RPBE run on near-interface As dangling bond in Al2O3/In0.5Ga0.5As(110) with two As-Ga back bonds and one As-In back bond, 1.1 Å into the In0.5Ga0.5As from interface 2, the lower (110) face of In0.5Ga0.5As against Al2O3, total charge 0, reaction: As-H + H2O → As-OH + H2 (remark: one path at one site in one model; an end point may not be fully relaxed; not checked against measurements) finished: final-state energy minus the summed energies of the separate neutral passivated site and gas-phase H2O molecule = 1.52 eV